First-principles data

compound	space group	system	method	remark	result
Nb₃Al₂C	P4₁32, #213	-	DFT-r2SCAN	-	particle elongation (Gibbs–Wulff construction) 1; flatness of the equilibrium crystal habit 1; mean surface energy of the equilibrium morphology 2.459 J m⁻²; formation energy ΔEf for a 5 nm crystallite -0.276 eV/atom; sphericity of the Wulff shape 0.98
Ni₃Ga₇	Im-3m, #229	compare: structure	LDA against the same structure relaxed again	-	ΔE (LDA) relative to the lower-lying structure reported for this attempt -5 meV/atom
AgHg₂InSe₄	Cm, #8	-	r²SCAN with spin-orbit coupling	-	Eg (r2SCAN+SOC) 0.00 eV
Tl3VSe2S2	Fmm2	(101) surface	r²SCAN+rVV10	-	surface formation energy 0.34 J m⁻²
CdZnTe₂	I-42d, #122	gap: HSE06, wavelength: 589, thickness: 500	DFT-r2SCAN	-	theoretical EP at the smallest direct gap 13.24 eV
RuSi₄P₄	P1, #1	-	r²SCAN+rVV10	-	mean atomic volume 16.7 Å³ per atom
CdBiSb(010) surface	P1, #1	-	RPBE	-	surface formation energy 0.13 J m⁻²
Rb₁₆K₇CrRh₈Cl₄₈	P1, #1	-	HSEsol	the magnetic order is undecided	largest site-resolved magnetic moment 3.39 Bohr magnetons; saturation magnetisation μ_0M_s 0.01 T; energy of the lowest non-ferromagnetic order relative to the ferromagnetic state -3 meV per magnetic atom
MgSiAsP	I2₁2₁2₁, #24	Mn interstitial defect (Mnᵢ)	the study of a defect in DD-RSH-CAM (with r²SCAN's lattice and size correction)	-	depth of the deepest CTL from the closest band edge (DD-RSH-CAM functional) 0.22 eV
MgZn₃Se₄	I-42m, #121	start: r²SCAN	GW (G0W0@r²SCAN)	-	theoretical band gap 3.07 eV
Ti5MoN6	C2/m	compare: mixture	RPBE	-	RPBE equilibrium volume 9.83 Å³ per atom; RPBE formation energy -1.278 eV/atom
Pd₄Al₃Si(10-11) surface	R3, #146	-	DFT-r2SCAN	-	surface formation energy 1.42 J m⁻²